Computed values

reaction Ru(hfac)2(CO)2* + O* → Ru(CF3C(O)CC(CF3)O)(hfac)(CO)2* + OH* on Ru(0001) precovered with 5.0 O per nm², 1.59 nm² cell, hfac: hexafluoroacetylacetonate | RPBE//rev-vdW-DF2 (remark: the clean surface's cell may differ in width) | change in apparent activation energy relative to the clean surface, both measured from the gas phase: 1.50 eV
splitting of surface-bound N2H4 into surface-bound NH2NH and H on the iridium (111) surface already carrying 1.9 cyclopentadienyl ligands per square nanometer, periodic surface cell of 1.61 square nanometres | optB88-vdW//rev-vdW-DF2 (remark: the same calculation in rev-vdW-DF2 missed its lab check on clean surfaces' barriers; the layer has a lower arrangement that the search missed; the clean surface's cell may differ in width) | change in apparent activation energy relative to the clean surface, both measured from the gas phase: 0.43 eV
reaction Rh(C2H4)2(acac)* → Rh(CH3C(O)CHC(CH2)O)(C2H4)2* + H* on Rh(111) precovered with 5.7 NH per nm², 1.57 nm² cell, acac: acetylacetonate | optB88-vdW//rev-vdW-DF2 (remark: the same calculation in rev-vdW-DF2 missed its lab check on clean surfaces' barriers; the barrier may be far too high, as the path may not begin at the reactant's lowest pose; it binds differently on the clean surface) | change in apparent activation energy relative to the clean surface, both measured from the gas phase: 1.99 eV
the reaction MoHCp(CO)3* → MoH(CO)3* + (Cp)* on Mo(110) precovered with 9.1 CO per nm², 1.75 nm² cell | rev-vdW-DF2 (remark: this method missed its lab check on clean surfaces' barriers; only an estimate, as no saddle converged; the clean surface's value is doubtful) | change in apparent activation energy relative to the clean surface, both measured from the gas phase: 4.12 eV